DFT results

compound, space group, functional, volume [Å³ per atom]
hexagonal BaSr, P-6m2, r2SCAN, 62
monoclinic Ta2PdPt6, C2/m, r2SCAN, 16